When the (0001) surface of hcp Cu (P63/mmc) (19.1 Å film) is calculated with rSCAN (remark: doubtful: it includes the strain energy of another functional's geometry), the surface energy per unit area is 1.46 J m-2. In experiments on Cu (Fm-3m), the mean surface energy is 1.65 J/m². When the (11-20) surface of GaAl4As3Sb2 (R3m) (4.2 Å film) is calculated with PBEsol, the surface energy per unit area is 0.54 J m-2. We ran r2SCAN on the Al₂AsN(010) surface (Cm) (5.4-Å-thick slab) and found that its surface energy per unit area is 0.69 J m-2. We ran PET-MAD-S 1.6 (machine-learned potential) on the (110) surface of chalcopyrite AgAlSe2 (I-42d) (8.5 Å film) and found that its surface energy per unit area is 0.43 J m-2. When the (100) surface of MnFe5 (C2/m) (10.2 Å film) is calculated with MEAM (force field), the surface energy per unit area is 2.29 J m-2. When the In₃P₂As(100) surface (I-4m2) (4.3-Å-thick slab) is calculated with MACE-MPA-0 (machine-learned potential), the surface energy per unit area is 0.45 J m-2. When the (010) surface of HfZrO4 (Pmmn) (3.6 Å film) is calculated with PBEsol, the surface energy per unit area is 0.97 J m-2. We ran PET-OMat-S (machine-learned potential) on the (110) surface of Ni2GeSi (Pmm2) (4.6 Å film) and found that its surface energy per unit area is 0.77 J m-2. We ran PET-MAD-S 1.6 (machine-learned potential) on the (11-20) surface of Ti2Ga (P63/mmc) (9.0 Å film) and found that its surface energy per unit area is 2.04 J m-2. We ran PBEsol on the NiAs-type PtSn(10-10) surface (3.6-Å-thick slab) and found that its surface energy per unit area is 1.10 J m-2. When the Li₃Mg₂(100) surface (C2/m) (7.2-Å-thick slab) is calculated with MACE-MPA-0 (machine-learned potential), the surface energy per unit area is 0.71 J m-2. When the (10-10) surface of NiAs-type MoN (P63/mmc) (10.0 Å film) is calculated with PBEsol, the surface energy per unit area is 1.67 J m-2. When the palladium(111) surface (Fm-3m) (13.4-Å-thick slab) is calculated with MACE-MPA-0 (machine-learned potential), the surface energy per unit area is 1.35 J m-2. In the lab, Pd (fcc, Fm-3m) shows a mean surface energy of 2.1 J/m². We ran PBEsol on the LiCuHBr(11-20) surface (R3m) (7.5-Å-thick slab) (remark: doubtful: it includes the strain energy of another functional's geometry) and found that its surface energy per unit area is 0.20 J m-2. We ran MACE-MPA-0 (machine-learned potential) on the CSi₄(010) surface (C2/m) (5.2-Å-thick slab) and found that its surface energy per unit area is 1.03 J m-2. We ran MACE-MPA-0 (machine-learned potential) on the LuYNi₂In(010) surface (Amm2) (3.8-Å-thick slab) and found that its surface energy per unit area is 1.15 J m-2. When the (100) surface of OsS2 (Pnnm) (13.5 Å film) is calculated with LDA (remark: doubtful: it includes the strain energy of another functional's geometry), the surface energy per unit area is 2.53 J m-2. When the wurtzite magnesium telluride(11-20) surface (11.5-Å-thick slab) is calculated with PET-OMAD-S+D3(BJ) (machine-learned potential), the surface energy per unit area is 0.52 J m-2. We ran LDA on the delafossite silver aluminium oxide(11-20) surface (R-3m) (8.6-Å-thick slab) (remark: doubtful: it includes the strain energy of another functional's geometry) and found that its surface energy per unit area is 1.58 J m-2. When the TiNiSi₂(001) surface (Pmmn) (9.7-Å-thick slab) is calculated with PW91 (remark: doubtful: it includes the strain energy of another functional's geometry), the surface energy per unit area is 1.12 J m-2. We ran r2SCAN on the SrCaTi₂O₆(100) surface (I-42m) (10.9-Å-thick slab) (remark: doubtful: it includes the strain energy of another functional's geometry) and found that its surface energy per unit area is 1.08 J m-2. When the (001) surface of MoGeSi (Cmcm) (7.0 Å film) is calculated with r2SCAN (remark: doubtful: it includes the strain energy of another functional's geometry), the surface energy per unit area is 1.98 J m-2. When the Al₂MnCu(110) surface (P4/mmm) (8.0-Å-thick slab) is calculated with PBE, the surface energy per unit area is 1.50 J m-2. We ran PET-MAD-S 1.6 (machine-learned potential) on the magnesium silicon nitride(11-20) surface (R-3m) (7.1-Å-thick slab) and found that its surface energy per unit area is 2.67 J m-2.